Simulation summary

We ran r²SCAN shifted to the HSE06 gap on the lead mercury fluoride Pb2HgF6 [Immm, No. 71] and found that its onset of direct absorption at 1 per μm is 4.45 eV, its computed onset above band gap is 0.27 eV, its onset of direct absorption at 10 per μm is 4.77 eV, its direct absorption at 589 nm is 0.00 per μm and its efficiency of an ideal solar cell 0.5 μm thick by direct absorption is 0.0 %.
We ran r2SCAN meta-GGA on the lanthanum magnesium palladium phosphide La2MgPd4P3 [P-4m2, No. 115] (remark: metallic, and in good metals electrons carry most of the heat) and found that its bulk over shear modulus is 2.99, its longitudinal sound speed is 4.72 km/s, its transverse sound speed is 2.27 km/s, its mean sound speed is 2.55 km/s, its Debye temperature is 287 K and its minimum lattice thermal conductivity is 0.74 W/(m K).